An F atom (in F4Mo; bonded to Mo) of reacted MoF6 (split into F4Mo (on Mo) and 2 × F (on Mo)) on bare Mo(110) surface (adsorbed at a surface density of 0.89 × 10¹⁴ per cm²) was studied in r²SCAN+rVV10 (remark: other products may be lower), where its d_F-Mo equals 1.87 Å and its height above the topmost non-hydrogen atom of the adsorbate-free surface equals 3.1 Å.
Within r²SCAN+rVV10, an F atom (in F5Mo; bonded to Mo, and to Ir of the surface; one of 2 alike) of the adsorbed product of the step MoF6 → MoF5* + F* on bare Ir(111) (coverage 0.98 per nm²) (remark: the product may have lower forms) is found to have a d_F-Mo of 2.16 Å, a F–Ir bond length to the surface of 2.08 Å and a height above the topmost non-hydrogen atom of the adsorbate-free surface of 2.1 Å.
An F atom (in F5Mo; bonded to Mo, and to Ti of the surface; one of 4 alike) of the adsorbed product of the step MoF6 → MoF5* + F* on bare TiN(100) surface (adsorbed at a surface density of 0.86 × 10¹⁴ per cm²) was studied in r²SCAN+rVV10 (remark: the program warned about the relaxation's electronic state; may be in another magnetic state; the product may have lower forms), where its d_F-Mo equals 2.06 Å, its F–Ti bond length to the surface equals 2.02 Å and its height above the topmost non-hydrogen atom of the adsorbate-free surface equals 2.0 Å.
An F atom (in F5Mo; bonded to Mo; 4.0 Å above the adsorbate-free surface's top heavy atom) of reacted MoF6 (split into F5H2MoN (with NH2 from the slab, with no bond to the surface) and F (on Si)) on (0001) face of beta-Si3N4 bearing 6.0 NH2 and 6.0 NH species per square nanometre (adsorbed at a surface density of 0.67 × 10¹⁴ per cm²) was studied in r²SCAN+rVV10 (remark: other products may be lower), where its d_F-Mo equals 1.87 Å.